{"formula": "Ca2Rh3As", "sg": "R-3m", "xc": "r²SCAN", "density of states within about 0.2 eV of the Fermi energy [states/eV per atom]": 0.482}
{"formula": "orthorhombic Ir6Hf3Mg2Li", "sg": "Immm", "xc": "PBEsol", "θD^el [K]": 319.9}
{"formula": "cubic MgInF3", "sg": "Pm-3m", "xc": "vdW-DF-cx", "formation energy [eV/atom]": -3.01}
{"formula": "chalcopyrite CuBS2", "case": "(100) biaxial strain, ε = +0.75%", "xc": "PBEsol", "energy difference ΔE with respect to the unstrained lattice [meV atom⁻¹]": 0.886, "average in-plane normal stress (+ tensile, − compressive) [GPa]": 1.369}
{"formula": "tetragonal ordered Ga0.25Al0.75P0.5Sb0.5", "sg": "P-4m2", "case": "under uniaxial strain of +2% in the [001] direction", "xc": "DSH", "calculated direct band gap [eV]": 1.587}
{"formula": "Al2S2ClBr", "sg": "Cm", "xc": "BLYP+D3", "lowest optical-branch frequency at the BZ center (negative for an imaginary mode) [1/cm]": 62.48}
{"formula": "orthorhombic ZnAuZr2", "sg": "Cmmm", "xc": "r²SCAN", "mean atomic volume [Å3/atom]": 19.0}
{"formula": "rhombohedral VSr3PO8", "sg": "R3m", "case": "at 2.5 gigapascals", "xc": "HSE06", "volume change [%]": -2.662}
{"formula": "Ti2Ru3Sn", "sg": "P-3m1", "xc": "PBEsol", "stiffness matrix element C33 [GPa]": 375.5, "stiffness matrix element C44 [GPa]": 128.6, "Poisson's ratio νH in the Hill approximation": 0.277, "speed of sound (longitudinal, polycrystalline) [km s⁻¹]": 6.337, "speed of sound (shear waves, polycrystal) [km s⁻¹]": 3.518, "θD^el [K]": 475.4}
{"formula": "tetragonal ordered Ba0.75Ca0.25", "sg": "P4/mmm", "xc": "HSE06", "remark": "doubtful: it includes the strain energy of another functional's geometry", "formation energy [eV/atom]": 0.02}
{"formula": "monoclinic NbTaZrSi6", "sg": "P2", "xc": "PBEsol", "formation energy [eV/atom]": -0.64}
{"formula": "CsRbCa2Sb2", "sg": "P4mm", "xc": "PBEsol", "calculated E_gap [eV]": 1.61}
{"formula": "HfCuGe", "sg": "P4/nmm", "xc": "r2SCAN+SOC", "formation energy [eV/atom]": -0.54}
{"formula": "trigonal Mo2Ta3Nb4", "sg": "P-3m1", "case": "at the lattice parameters of Nb4W3Mo2", "xc": "AM05", "density of states within about 0.2 eV of the Fermi energy [states/eV per atom]": 1.001}
{"formula": "tetragonal Al2GaBN4", "sg": "I-4", "case": "at 9 gigapascals", "xc": "r²SCAN", "mean atomic volume [Å3/atom]": 9.1}
{"formula": "hexagonal InAuBa", "sg": "P-6m2", "case": "at the lattice parameters of BaPdIn", "xc": "PBEsol", "lowest optical-branch frequency at the BZ center (negative for an imaginary mode) [1/cm]": 58.48}
{"formula": "rhombohedral ordered Cd0.75Zn0.25Se", "sg": "R3m", "case": "at 4 gigapascals", "xc": "PBEsol", "mean atomic volume [Å3/atom]": 25.0}
{"formula": "orthorhombic AlCuRu2", "sg": "Pmmm", "xc": "MACE-MPA-0 (machine-learned potential)", "lowest optical-branch frequency at the BZ center (negative for an imaginary mode) [1/cm]": 131.7}
{"formula": "tetragonal Pd7V", "sg": "I4/mmm", "case": "+2% strain along the [110] axis, no transverse cell relaxation", "xc": "HSE06", "lowest optical-branch frequency at the BZ center (negative for an imaginary mode) [1/cm]": 48.31}
{"formula": "InGa2AlAs4", "sg": "P3m1", "xc": "r²SCAN", "remark": "doubtful", "c-axis component of the lattice thermal conductivity tensor at room temperature [W/m·K]": 14.97}
{"formula": "Au2Ni3AgIn2", "sg": "C222", "xc": "r²SCAN", "mean atomic volume [Å3/atom]": 15.4}
{"formula": "Sc4Y3N7", "sg": "R3m", "xc": "PET-OMat-S (machine-learned potential)", "mean atomic volume [Å3/atom]": 12.9}
{"formula": "orthorhombic ordered ZrSe0.5S0.5", "sg": "Imma", "xc": "PET-OMat-S (machine-learned potential)", "remark": "without LO-TO splitting", "highest optical phonon frequency at Γ [1/cm]": 280}
{"formula": "cubic YKFr2Cl6", "sg": "Fm-3m", "xc": "PET-MAD-S 1.6 (machine-learned potential)", "formation energy [eV/atom]": -2.47}